Simulation summary

Formula	Space group	System	Functional	Remark	Result
Ni3Fe	Pmmm	-	WC	doubtful: it includes the strain energy of another functional's geometry	energy relative to the Pm-3m structure 35.55 meV/atom
D022 NbAl$_{3}$	-	-	PET-OMAD-S (machine-learned potential)	-	energy relative to the Pm-3m structure -167.4 meV/atom
UAs	P63/mmc	started as NiAs type	r²SCAN	doubtful: the cell isn't fully relaxed	energy relative to the Pm-3m structure 61.58 meV/atom; Poisson's ratio (Hill average) 0.304; longitudinal speed of sound in a polycrystal 2.973 km/s; transverse speed of sound in a polycrystal 1.576 km/s; elastic Debye temperature 176.5 K
LaSb	F$\bar{4}$3m, #216	-	r²SCAN	-	energy relative to the Pm-3m structure 234.2 meV/atom